Within DFT-r2SCAN, GaAuMgCa (space group Cmc2_1, orthorhombic) is found to have a field gradient Vzz (Ca) of 2.61 ×10²¹ V/m², a field gradient's asymmetry (Ca) of 0.60, a quadrupole coupling size (Ca) of 2.58 MHz, a highest NQR line (Ca) of 0.532 MHz, a field gradient Vzz (Mg) of 0.99 ×10²¹ V/m² and a field gradient's asymmetry (Mg) of 0.43.
Within DFT-r2SCAN, Mo2CuYO8 (space group P1, triclinic) is found to have a field gradient Vzz (Y) of 8.88 ×10²¹ V/m², a field gradient's asymmetry (Y) of 0.22, a field gradient Vzz (Cu) of -7.19 ×10²¹ V/m², a field gradient's asymmetry (Cu) of 0.38, a quadrupole coupling size (Cu) of 38.2 MHz and a highest NQR line (Cu) of 19.6 MHz.
Bi2CeCs2S6 (space group C2/m, monoclinic) was studied in r²SCAN+rVV10, where its field gradient Vzz (Cs) equals -12.3 ×10²¹ V/m², its field gradient's asymmetry (Cs) equals 0.13, its quadrupole coupling size (Cs) equals 1.02 MHz, its highest NQR line (Cs) equals 0.219 MHz, its field gradient Vzz (Ce) equals 6.76 ×10²¹ V/m² and its field gradient's asymmetry (Ce) equals 0.11.
AlIrCaSr (space group R3m, rhombohedral) was studied in r²SCAN+rVV10, where its field gradient Vzz (Sr) equals -1.86 ×10²¹ V/m², its field gradient's asymmetry (Sr) equals 0.00, its quadrupole coupling size (Sr) equals 13.7 MHz, its highest NQR line (Sr) equals 2.29 MHz, its field gradient Vzz (Ca) equals 0.23 ×10²¹ V/m² and its field gradient's asymmetry (Ca) equals 0.00.
Lu3SCl7 (space group P3m1, trigonal) was studied in r²SCAN+rVV10, where its field gradient Vzz (Lu) equals 5.88 ×10²¹ V/m², its field gradient's asymmetry (Lu) equals 0.49, its quadrupole coupling size (Lu) equals 497 MHz, its highest NQR line (Lu) equals 104 MHz, its field gradient Vzz (S) equals -0.149 ×10²¹ V/m² and its field gradient's asymmetry (S) equals 0.00.
CdO (space group P6_3/m, hexagonal) was studied in DFT-r2SCAN, where its field gradient Vzz (Cd) equals 13.0 ×10²¹ V/m², its field gradient's asymmetry (Cd) equals 0.61, its field gradient Vzz (O) equals -2.50 ×10²¹ V/m², its field gradient's asymmetry (O) equals 0.83, its quadrupole coupling size (O) equals 1.55 MHz and its highest NQR line (O) equals 0.421 MHz.
Within DFT-r2SCAN, Rh2SrSb2 (space group P4/nmm, tetragonal) is found to have a field gradient Vzz (Sr) of 1.01 ×10²¹ V/m², a field gradient's asymmetry (Sr) of 0.00, a quadrupole coupling size (Sr) of 7.42 MHz and a highest NQR line (Sr) of 1.24 MHz.
Within DFT-r2SCAN, AgCaBaF7 (space group P2_1/c, monoclinic) is found to have a field gradient Vzz (Ca) of 2.07 ×10²¹ V/m², a field gradient's asymmetry (Ca) of 0.37, a quadrupole coupling size (Ca) of 2.04 MHz and a highest NQR line (Ca) of 0.432 MHz.
Within DFT-r2SCAN, RbKC2 (space group Pnma) is found to have a field gradient Vzz (Rb) of -1.72 ×10²¹ V/m², a field gradient's asymmetry (Rb) of 0.60, a quadrupole coupling size (Rb) of 5.54 MHz, a highest NQR line (Rb) of 2.93 MHz, a field gradient Vzz (K) of -1.68 ×10²¹ V/m² and a field gradient's asymmetry (K) of 0.74.
Pd3SrSi (space group P4/nmm, tetragonal) was studied in DFT-r2SCAN, where its field gradient Vzz (Sr) equals 0.68 ×10²¹ V/m², its field gradient's asymmetry (Sr) equals 0.00, its quadrupole coupling size (Sr) equals 5.02 MHz, its highest NQR line (Sr) equals 0.836 MHz, its field gradient Vzz (Si) equals -3.10 ×10²¹ V/m² and its field gradient's asymmetry (Si) equals 0.00.
Sr2MgMoO6 (space group Fm-3m) was studied in DFT-r2SCAN, where its field gradient Vzz (Sr) equals 0.00 ×10²¹ V/m², its field gradient Vzz (Mg) equals 0.00 ×10²¹ V/m², its field gradient Vzz (Mo) equals 0.00 ×10²¹ V/m², its field gradient Vzz (O) equals 0.168 ×10²¹ V/m², its field gradient's asymmetry (O) equals 0.00 and its quadrupole coupling size (O) equals 0.104 MHz.
Within r²SCAN+rVV10, HgNaKBr4 (space group P2_1/m, monoclinic) is found to have a field gradient Vzz (K) of -1.01 ×10²¹ V/m², a field gradient's asymmetry (K) of 0.20, a quadrupole coupling size (K) of 1.48 MHz, a highest NQR line (K) of 0.742 MHz, a field gradient Vzz (Na) of -0.61 ×10²¹ V/m² and a field gradient's asymmetry (Na) of 0.16.
TaZr2Ca3N6 (space group C2/m, monoclinic) was studied in DFT-r2SCAN, where its field gradient Vzz (Zr) equals 2.42 ×10²¹ V/m², its field gradient's asymmetry (Zr) equals 0.05, its quadrupole coupling size (Zr) equals 10.3 MHz, its highest NQR line (Zr) equals 3.09 MHz, its field gradient Vzz (Ta) equals 1.46 ×10²¹ V/m² and its field gradient's asymmetry (Ta) equals 0.24.
orthorhombic MnGdO3 was studied in r²SCAN+U, where its field gradient Vzz (Gd) equals -11.9 ×10²¹ V/m², its field gradient's asymmetry (Gd) equals 0.28, its quadrupole coupling size (Gd) equals 366 MHz, its highest NQR line (Gd) equals 185 MHz, its field gradient Vzz (Mn) equals -0.88 ×10²¹ V/m² and its field gradient's asymmetry (Mn) equals 0.45.
MoHfMgO6 (space group P4_2nm, tetragonal) was studied in DFT-r2SCAN, where its field gradient Vzz (Mg) equals 0.34 ×10²¹ V/m², its field gradient's asymmetry (Mg) equals 0.38, its quadrupole coupling size (Mg) equals 1.62 MHz, its highest NQR line (Mg) equals 0.472 MHz, its field gradient Vzz (Hf) equals 10.9 ×10²¹ V/m² and its field gradient's asymmetry (Hf) equals 0.13.
Al7Pd2Y3 (space group R-3m, rhombohedral) was studied in DFT-r2SCAN, where its field gradient Vzz (Pd) equals -0.39 ×10²¹ V/m², its field gradient's asymmetry (Pd) equals 0.00, its quadrupole coupling size (Pd) equals 6.22 MHz and its highest NQR line (Pd) equals 1.87 MHz.
Within r²SCAN+U, VRaSi2O7 (space group I4/mmm, tetragonal) is found to have a field gradient Vzz (Ra) of 5.51 ×10²¹ V/m², a field gradient's asymmetry (Ra) of 0.00, a field gradient Vzz (V) of 11.0 ×10²¹ V/m², a field gradient's asymmetry (V) of 0.00, a quadrupole coupling size (V) of 13.9 MHz and a highest NQR line (V) of 2.97 MHz.
Within DFT-r2SCAN, La2NSe (space group R3m, rhombohedral) is found to have a field gradient Vzz (N) of 0.27 ×10²¹ V/m², a field gradient's asymmetry (N) of 0.00, a quadrupole coupling size (N) of 0.135 MHz, a highest NQR line (N) of 0.101 MHz, a field gradient Vzz (Se) of 3.43 ×10²¹ V/m² and a field gradient's asymmetry (Se) of 0.00.
YZn5 (space group P6/mmm) was studied in DFT-r2SCAN, where its field gradient Vzz (Y) equals 2.09 ×10²¹ V/m² and its field gradient's asymmetry (Y) equals 0.00.
Within DFT-r2SCAN, BiNi4Mg (space group F-43m, cubic) is found to have a field gradient Vzz (Mg) of 0.00 ×10²¹ V/m², a field gradient Vzz (Ni) of -4.05 ×10²¹ V/m², a field gradient's asymmetry (Ni) of 0.00, a quadrupole coupling size (Ni) of 15.9 MHz, a highest NQR line (Ni) of 7.93 MHz and a field gradient Vzz (Bi) of 0.00 ×10²¹ V/m².
Within DFT-r2SCAN, Zn2Ag (space group C2/m, monoclinic) is found to have a field gradient Vzz (Ag) of -1.42 ×10²¹ V/m² and a field gradient's asymmetry (Ag) of 0.79.
Within DFT-r2SCAN, Ca7Ba2 (space group P-62m, hexagonal) is found to have a field gradient Vzz (Ba) of 7.04 ×10²¹ V/m², a field gradient's asymmetry (Ba) of 0.00, a quadrupole coupling size (Ba) of 40.2 MHz and a highest NQR line (Ba) of 20.1 MHz.
AgZr2Mg2 (space group I4/mmm, tetragonal) was studied in DFT-r2SCAN, where its field gradient Vzz (Mg) equals -0.47 ×10²¹ V/m², its field gradient's asymmetry (Mg) equals 0.00, its quadrupole coupling size (Mg) equals 2.28 MHz, its highest NQR line (Mg) equals 0.685 MHz, its field gradient Vzz (Zr) equals -0.49 ×10²¹ V/m² and its field gradient's asymmetry (Zr) equals 0.00.
Within DFT-r2SCAN, Co4TiMg (space group F-43m, cubic) is found to have a field gradient Vzz (Mg) of 0.00 ×10²¹ V/m², a field gradient Vzz (Ti) of 0.00 ×10²¹ V/m², a field gradient Vzz (Co) of -4.55 ×10²¹ V/m², a field gradient's asymmetry (Co) of 0.00, a quadrupole coupling size (Co) of 46.3 MHz and a highest NQR line (Co) of 9.91 MHz.
PuCaGe2O7 (space group C2, monoclinic) was studied in r²SCAN+U, where its field gradient Vzz (Ca) equals 4.21 ×10²¹ V/m², its field gradient's asymmetry (Ca) equals 0.39, its quadrupole coupling size (Ca) equals 4.15 MHz, its highest NQR line (Ca) equals 0.876 MHz, its field gradient Vzz (Ge) equals 5.49 ×10²¹ V/m² and its field gradient's asymmetry (Ge) equals 0.30.
Within DFT-r2SCAN, Bi2CrTi8 (space group Immm, orthorhombic) is found to have a field gradient Vzz (Cr) of 4.83 ×10²¹ V/m², a field gradient's asymmetry (Cr) of 0.72, a quadrupole coupling size (Cr) of 17.5 MHz, a highest NQR line (Cr) of 9.48 MHz, a field gradient Vzz (Bi) of 10.3 ×10²¹ V/m² and a field gradient's asymmetry (Bi) of 0.86.
Within r²SCAN+rVV10, ZrLiKSe3 (space group P2_1/m, monoclinic) is found to have a field gradient Vzz (K) of -0.83 ×10²¹ V/m², a field gradient's asymmetry (K) of 0.24, a quadrupole coupling size (K) of 1.21 MHz, a highest NQR line (K) of 0.612 MHz, a field gradient Vzz (Li) of 0.028 ×10²¹ V/m² and a field gradient's asymmetry (Li) of 0.02.
HgAgTlF6 (space group P4_2nm, tetragonal) was studied in DFT-r2SCAN, where its field gradient Vzz (Tl) equals 13.3 ×10²¹ V/m², its field gradient's asymmetry (Tl) equals 0.14, its field gradient Vzz (Ag) equals 3.41 ×10²¹ V/m² and its field gradient's asymmetry (Ag) equals 0.31.
YbFeNiGe2 (space group I-4m2) was studied in DFT-r2SCAN, where its field gradient Vzz (Ge) equals 7.78 ×10²¹ V/m², its field gradient's asymmetry (Ge) equals 0.76, its quadrupole coupling size (Ge) equals 36.9 MHz and its highest NQR line (Ge) equals 5.85 MHz.
Within r²SCAN+rVV10, SnZnTl2Br6 (space group R-3, rhombohedral) is found to have a field gradient Vzz (Sn) of 2.27 ×10²¹ V/m², a field gradient's asymmetry (Sn) of 0.00, a field gradient Vzz (Br) of 22.2 ×10²¹ V/m², a field gradient's asymmetry (Br) of 0.08, a quadrupole coupling size (Br) of 166 MHz and a highest NQR line (Br) of 83.0 MHz.
Within DFT-r2SCAN, Mo2VB2 (space group P4/mbm, tetragonal) is found to have a field gradient Vzz (V) of -0.92 ×10²¹ V/m², a field gradient's asymmetry (V) of 0.00, a quadrupole coupling size (V) of 1.15 MHz, a highest NQR line (V) of 0.247 MHz, a field gradient Vzz (Mo) of -1.60 ×10²¹ V/m² and a field gradient's asymmetry (Mo) of 0.76.
BaGd2PtO5 (space group P4/mbm) was studied in DFT-r2SCAN, where its field gradient Vzz (Ba) equals -5.83 ×10²¹ V/m², its field gradient's asymmetry (Ba) equals 0.00, its quadrupole coupling size (Ba) equals 33.2 MHz, its highest NQR line (Ba) equals 16.6 MHz, its field gradient Vzz (Gd) equals 10.7 ×10²¹ V/m² and its field gradient's asymmetry (Gd) equals 0.00.